DFT results

## IrCuGa2 (space group P4/mmm)
PBEsol results
mean atomic volume: 13.4 Å3/atom